Computed values

With PBEsol (partly with r2SCAN force constants) + T-matrix and Boltzmann transport, we obtain for Au(Ga) in IGZO (ZnInGaO4) in #160 (ordered structure, neutral charge state, defect concentration 1×10²⁰ cm⁻³) (remark: the same calculation in r2SCAN missed its lab check; the real, disordered material conducts heat much less well) a mean defect scattering rate of 1 THz phonons of 2.3 ns⁻¹ and a mean defect scattering rate of 1.5 THz phonons of 53 ns⁻¹.